PdAuO2 (P63/mmc) / r2SCAN / mean imaginary part of the interband dielectric function from 800 to 2500 nm: 18
HfAgIn2 (P4/mmm) / r2SCAN / unscreened free-carrier plasma energy ħω_p: 4.89 eV / lowest unscreened intraband plasma energy over electric-field directions: 4.69 eV / lowest-energy plasmon: 12.73 eV / total solar absorptance of an opaque surface: 42 % / light transmittance τ_v of a 10 nm layer: 17 % / energy width ΔE of the hyperbolic window: 0.00 eV
Y5Mg4Ga (P4/mmm) / r2SCAN / unscreened free-carrier plasma energy ħω_p: 2.71 eV / lowest unscreened intraband plasma energy over electric-field directions: 2.23 eV / lowest-energy plasmon: 12.01 eV / localized surface plasmon resonance quality factor −ε_1/ε_2 at 633 nm: 0.11 / total solar absorptance of an opaque surface: 44 % / light transmittance τ_v of a 10 nm layer: 28 %
Ca3BiSb (Pmmn) / r2SCAN+rVV10 / enthalpy of formation: -1.1 eV atom⁻¹